Calculated properties

Within AM05, the (11-20) AlCSiTa surface (#160) (9.1 Å thick film) is found to have a work function φ of 3.83 eV.

Within LDA, AsGa2In2P3 (#38) is found to have a hole effective mass (harmonic mean over directions) of 0.114 mₑ.